First-principles data

Task: estimate the r2SCAN+SOC result for hexagonal Ga3Ge2Y3Zn (10-10) (P-62m) (film thickness 12.2 Å).
Answer: work function Φ 2.98 eV

Task: estimate the PBEsol result for rhombohedral As2Ga2In3Sb3 (R3m).
Answer: Hill-averaged shear modulus GH 25.16 GPa, E_VRH 64.72 GPa, c11 87.29 GPa, c12 34.46 GPa, c13 28.70 GPa and c33 96.08 GPa

Task: estimate the HSE06 result for V substituting for Ta (site 1 of 2) in Hf3Ta2NbC6 (P3m1) (1 in 6).
Answer: density of states within about 0.4 eV of the Fermi energy 0.205 states/eV per atom

Q: What does HISS give for Al substituting for Ni in NiTeO (P4/nmm) (1 in 8) (remark: doubtful)?
A: The total magnetic moment per cell is 11.83 μ_B.

Task: estimate the PBEsol result for monoclinic GeLi2S4Zn (C2).
Answer: energy at which optical absorption first reaches 10 per micrometre 3.138 eV, reflectivity at 589 nm 19.51 %, refractive index at a wavelength of 589 nm 2.582, k at 589 nm 0.000, refractive index at a wavelength of 193 nm 2.292 and k at 193 nm 1.722

Task: estimate the HISS result for tetragonal Ag8Sn (I4/mmm).
Answer: computed band gap 0.00 eV

Task: estimate the r2SCAN result for a barium-for-lanthanum substitution (BaLa) (8-fold site) in monoclinic CuLa4O7 (C2/m) (1 in every 12 substituted).
Answer: density of states within about 0.4 eV of the Fermi energy 0.056 states/eV per atom

Q: What does r2SCAN give for a (110)-cut slab of Ba2NaO6Ru (thickness ~12 Å, N replacing the outermost O atoms)?
A: The magnetic moment per atom is 0.00 μB per atom.

Q: What does r2SCAN give for a platinum-for-palladium substitution (PtPd) (site 2 of 3) in orthorhombic Cu3In2Pd3 (Pmmm) (1 in every 12 substituted)?
A: The energy of substitution is -0.12 eV.

Task: estimate the LDA result for a neutral aluminum antisite on the arsenic site (AlAs) in zinc blende AlAs (periodic cell with 54 atoms).
Answer: total magnetic moment per cell 1.998 μ_B and largest local spin magnetic moment μ_spin 0.158 μ_B

Q: What does PBEsol give for monoclinic Al3GaNi2Y2 (Cm)?
A: The longitudinal sound velocity vl (polycrystalline) is 5.725 km s⁻¹, the speed of sound (shear waves, polycrystal) is 3.292 km s⁻¹ and the elastic Debye temperature θD is 421.8 K.

Q: What does r2SCAN+D3(BJ)-ATM give for Bi substituting for Si in CaMoSiO5 (C2/c) (1 in 4) (remark: doubtful: it includes the strain energy of another functional's geometry)?
A: The energy of substitution is 7.06 eV.

Q: What does SCAN+rVV10 give for orthorhombic CaMg2S3 (010) (Immm) (film thickness 10.8 Å)?
A: The ionization potential is 5.49 eV.

Task: estimate the r2SCAN result for orthorhombic AgK2Se4V (100) (Fddd) (film thickness 5.9 Å).
Answer: magnetic moment per atom 0.12 μB per atom

Q: What does mBEEF give for K substituting for La in rhombohedral LaAlO3 (R-3c) (1 in 8) (remark: doubtful: it includes the strain energy of another functional's geometry)?
A: The energy of substitution is 8.84 eV.

Task: estimate the HISS result for the (0001) surface of Ni3AuBi8 (R-3) (7.5 Å film) (remark: doubtful: it includes the strain energy of another functional's geometry).
Answer: surface energy γ 0.74 J/m^2

Task: estimate the optB88-vdW result for tetragonal ordered RuGe0.5Sn0.5 (P4/mmm).
Answer: formation enthalpy 0.11 eV/atom

Task: estimate the TM result for tetragonal Al2MnPd (P4/mmm).
Answer: magnetic moment per atom 0.52 μB per atom

Q: What does LDA give for orthorhombic S2Sc3Se (001) (Immm) (film thickness 5.6 Å) (remark: doubtful: it includes the strain energy of another functional's geometry)?
A: The surface energy γ is 1.44 J/m^2.

Q: What does PBEsol give for cubic GaMnNiRu (F-43m)?
A: The lattice parameter a is 5.846 Å, the density is 9.457 g/cm3, the average nearest-neighbor distance is 2.531 Å and the mean separation ⟨d⟩ between ruthenium and its 8 closest neighbors is 2.531 Å.

Q: What does HSE06 give for a neutral vacancy on the tin sublattice (VSn) (site 1 of 5) in monoclinic AgAu6Sn5 (Pm) (periodic cell with 24 atoms)?
A: The density of states within about 0.4 eV of the Fermi energy is 0.318 states/eV per atom.

Q: What does HSE06 give for the (110) surface of Ir3Ni7 (C2/m) (10.4 Å film)?
A: The density of states within about 0.2 eV of the Fermi energy is 0.786 states/eV per atom.

Q: What does HSE06 give for monoclinic Hf3O12Pb4Ti (Pm)?
A: The formation enthalpy is -2.52 eV/atom.

Task: estimate the SevenNet-0 (machine-learned potential) result for monoclinic Pd5Se (C2/m).
Answer: compression modulus 129 GPa